DFT results

With r2SCAN meta-GGA, we obtain for CaHfTaIr$_2$ [I$\bar{4}$m2] a heat of formation of -0.72 eV atom⁻¹.